{"formula": "thermal ALD process for CoSi with Co(CH2CHCH2)(CO)3 as the first precursor and Si2H6 as the second reactant on Co- and Si-co-terminated CoSi(100)", "case": "doses: 10 Pa for 2 s then 100 Pa for 10 s, with 5 s purges", "xc": "a mean-field microkinetic model on r2SCAN+rVV10//rev-vdW-DF2 (worse than guessing on published processes)", "remark": "this model missed its lab check; growth from the precursor alone may be false; the model has no sink for the precursor's carbon, so any that stays limits growth; the slab's lower magnetic state isn't used; unlimited, CVD-like growth from an endless supply of gas, off the film's composition, with solid SiC favoured", "net Co growth per cycle at 400 °C [atoms/nm²]": 0.31, "net Si growth per cycle at 400 °C [atoms/nm²]": 0.62}
{"formula": "thermal atomic layer deposition of CoSi2 on the silicon-terminated (111) surface of CoSi2 from Co(1,4-diisopropyl-1,4-diazabutadiene)2 followed by SiH3CH3", "case": "doses: 10 Pa for 2 s then 100 Pa for 10 s, with 5 s purges, iPr-dad: 1,4-diisopropyl-1,4-diazabutadiene", "xc": "a mean-field microkinetic model on r2SCAN+rVV10//rev-vdW-DF2 (worse than guessing on published processes)", "remark": "this model missed its lab check; growth from the precursor alone may be false; the model has no sink for the precursor's carbon, so any that stays limits growth; no growth of CoSi2, with solid C favoured; that may be false, as this functional puts deposition too far uphill", "net Co growth per cycle at 100 °C [atoms/nm²]": 0.00, "net Si growth per cycle at 100 °C [atoms/nm²]": 0.00, "net Co growth per cycle at 200 °C [atoms/nm²]": 0.00, "net Si growth per cycle at 200 °C [atoms/nm²]": 0.00}
{"formula": "cobalt thermal ALD on the Co(0001) surface by alternating Co(CO)3(NO) and HCHO pulses", "case": "doses: 10 Pa for 2 s then 100 Pa for 10 s, with 5 s purges", "xc": "a mean-field microkinetic model on optB88-vdW//rev-vdW-DF2 (worse than guessing on published processes)", "remark": "this model missed its lab check; the model has no sink for the precursor's carbon, so any that stays limits growth; saturation is unsure, as dense layers rebuild the surface; no growth of Co, with solid C favoured; that may be false, as this functional puts deposition too far uphill; a gap in growth may be false, as a full layer can jam in the model", "net Co growth per cycle at 300 °C [atoms/nm²]": 0.026}